Simulation summary

When a (11-20) film of GaAl2Sb3 (about 9 Å thick ({110} on the underlying cubic axes), with As for the outermost Sb) is calculated with DFT-PBEsol, the average nearest-neighbor distance is 2.524 angstrom, the height difference Δz between the highest and lowest atoms is 6.586 angstrom and the substituent–host NN distance in the slab is 2.456 angstrom.